Formula, Symmetry, Theory, Electron effective mass [m_0]
LaCuW2O8, P-1, r2SCAN, 1.80
KSrMnBr5, C2/c, r²SCAN+U+rVV10, 0.39
Cs2Pd(SeO3)2, C2/m, r2SCAN, 1.40
KBaSbS4, P2_1/m, r²SCAN+rVV10, 0.62
RaThAs2, R-3m, r²SCAN+rVV10, 0.29
SrI2-type EuI2, -, r²SCAN+rVV10, 1.40
Rb3VTe2Se2, Fmm2, r²SCAN+rVV10, 1.30
Be(IO3)2, C2/c, r²SCAN+rVV10, 1.80
Mg2Cr3O8, P-1, r²SCAN+U, 4.40
Na2Ga3Sb3, Pnma, r²SCAN+rVV10, 0.19
monoclinic RbH2PO4, P2_1/c, r2SCAN, 0.51
CdSn2S3, Imm2, r²SCAN+rVV10, 0.28
C13H14ClNO2S2, P21, r²SCAN+rVV10, 11.00
Sm3BiO3, C2/m, r2SCAN, 1.60
K4MnMo3O12, P-1, r²SCAN+U, 11.00
C3H8N10O4, P-1, r²SCAN+rVV10, 5.80